formula; system; method; remark; result
amorphous SiC:H with a hydrogen content of 42 at.% (simulation cell Si40C44H60); reaction Si-CH3 + H2S → Si-SH + CH4 of one molecule with one Si-CH3 bond, at one 1.89 Å bond picked for a low product, with the attacked Si bonded to 4 C, and the leaving C to 3 H and 1 Si at angles of 104°, 109° and 122° to the bond, with the molecule beside it, before it reacts; r²SCAN+rVV10; the glass is a bond-switching model; "Bader charge on the attacked Si atom 2.78 e; Bader charge on the leaving C atom -0.72 e; Bader charge of the molecule-derived S 0.04 e; AIM charge on the hydrogen atom being transferred -0.02 e"
methyl-terminated OSG (SiCOH) with Me/Si ≈ 0.33 (Si30C10O55H30 cell); reaction Si-O + CH3OH → Si-OCH3 + H-O of one molecule with one Si-O bond, one 1.64 Å bond taken as typical, glass before the molecule comes: attacked Si with 3 O and 1 C neighbours, leaving O with 2 Si at an angle of 132° to the bond; r²SCAN+rVV10; the glass is a bond-switching model; "Bader charge on the attacked Si atom 3.15 e; Bader charge on the leaving O atom -1.64 e"